r²SCAN+rVV10 predicts that CdPd₂Te₆ [R-3] has a mean atomic volume of 26.0 Å3/atom.
DFT (r2SCAN) gives Ba2Nb5HO9 [P4/mmm] a mean atomic volume of 12.6 Å3/atom.
DFT (r2SCAN) gives the (010) surface of Hf7Pd35Te12 [Cmmm] a surface energy σ of 0.10 J/m2.
DFT (r2SCAN) predicts that Ho₃Pt₂ [C2/m] (remark: 4f moments left out) has a largest site-resolved magnetic moment of 0.06 μB, a spontaneous magnetization of 0.03 T and a magnitude of the spin polarisation of the Fermi-level density of states of 15 %.
HSE06 with spin-orbit coupling gives Cu₂MgGeSe₄ [I-4] a calculated electronic band gap of 1.20 eV.
DFT (r2SCAN) predicts that ScTi5C4N2 [Pmmm] has a formation enthalpy of -1.27 eV atom⁻¹.
r²SCAN+rVV10 predicts that a (100) slab of Sr₃PbSe₄ [I4/mmm] has a surface energy σ of 0.46 J/m2.
r²SCAN+D4 predicts that a (100) slab of Bi₂SeS₂ [P2₁/m] has a valence band maximum below the vacuum level of 5.91 eV.
r²SCAN+rVV10 gives BaSr₂GeI₂ [C2/m] a ρ of 4.39 g/cm3, an energy relative to competing phases of 17 meV atom⁻¹ and an E_coh of 3.55 eV atom⁻¹.
DFT (r2SCAN) gives an interstitial He atom (Heᵢ) in RbZrTi₄NbSi₁₀As₂ [Pmmn] a He binding energy (one added atom) of -0.41 eV, a volume change on inserting one He atom of 7.1 Å³ and a He-induced change in net cell magnetic moment (one atom added) of 0.00 μB.
DFT (r2SCAN) predicts that a (100) slab of Ni₁₂Pd₄B [Im-3m] has a surface energy σ of 2.12 J/m2.
DFT (r2SCAN) gives Sc₄ON₃ [P4/mmm] a net magnetic moment μ of 0.00 μB per atom.